With GW (G₀W₀@PBEsol), we obtain for YAl2InN4 in P2/m, monoclinic a calculated band gap of 2.21 eV.
Calculations on a (010) slab of Sc6NiGa5 in Cmmm, orthorhombic (6.9 Å slab) with BEEF-vdW yield a calculated band gap of 0.00 eV.
With HSE03, we obtain for the (001) surface of ZrMoSi in Pnma (12.3 Å film) a calculated band gap of 0.00 eV.
Calculations on a (100) slab of Sr2IrNiO6 in I4/m, tetragonal (10.9 Å slab) with vdW-DF2 yield a calculated band gap of 0.00 eV.
Calculations on a (010) slab of AgZnGaTe3 in Cm, monoclinic (4.3 Å slab) with mTASK yield a calculated band gap of 2.71 eV.
Calculations on Rh3Al4 in R-3m, rhombohedral with HSE12+SOC yield a calculated band gap of 0.00 eV.
With HSE06, we obtain for a (101)-oriented film of Nb4CrSi3 (approx. thickness 9 Å, Hf instead of the outermost Nb) a calculated band gap of 0.00 eV.
Calculations on a two-dimensional structure of RhGaSe3 in P2_1/m, monoclinic (2-layer) with sX-LDA yield a calculated band gap of 1.41 eV.
Calculations on a (110) slab of Ca3Zn2Si4 in C2/m, monoclinic (7.7 Å slab) with r2SCAN+D4 yield a calculated band gap of 0.00 eV.
With AM05, we obtain for a (100) slab of TaRuRhGa in I-4m2, tetragonal (10.3 Å slab) a calculated band gap of 0.00 eV.
Calculations on ZrRhGa in P-62m with HSE12s yield a calculated band gap of 0.00 eV.
Calculations on Cs2Na4CuAgO4 in Cmmm with HSE06 yield a calculated band gap of 3.18 eV.